DFT results

According to r²SCAN, of the electrons alone, at long wavelengths, Rb2UHfO6 in P4/mmm has a refractive index of 2.183 and a birefringence of 0.048.

According to r2SCAN, IrPY in No. 109 has a volume of 19 Å³ per atom.

At the r2SCAN level, GeInNi5 in No. 123 shows a theoretical band gap of 0.0 eV.

According to r2SCAN, L-FMg2N has a formation energy of -2.0 eV per atom.

According to r²SCAN+U, FeLa2O6Rh in No. 148 has a largest atomic moment of 3.92 μB, a magnetisation of 0.00 T and a lead of parallel spins over the best other order of -16 meV per magnetic atom.

At the r²SCAN, averaged at 300 K level, Ca2Fe2N3 in No. 12 shows a mean hole mass of 1.46 mₑ.

At the r2SCAN level, ReTcTi in No. 164 shows a net magnetic moment of 0.0 μB per atom.

According to an optimally tuned hybrid with spin-orbit coupling, F6Hg3Mg in No. 155 has a theoretical band gap of 5.6 eV.

At the r²SCAN+rVV10 level, CsHg2InF6 in I-4 shows a highest vibration at Γ, without the longitudinal shift of 525 cm⁻¹.

At the r2SCAN level, K3O12V3Y2 in No. 230 shows a volume of 15 Å³ per atom.

According to r2SCAN, BiCa2NaSn2 in No. 99 (NM calculation) has a density of 5.39 g/cm³, a cohesive energy of 2.91 eV/atom and a states at Fermi level of 0.309 per eV per atom.

According to r2SCAN, B6Ba2Pt9 in No. 191 has a width of the hyperbolic range of photon energy of 0.18 eV, a chroma C* of 15, a lightness L* of 73, a redness a* of 4, a yellowness b* of 14 and a least plasma energy over polarisations of 3.48 eV.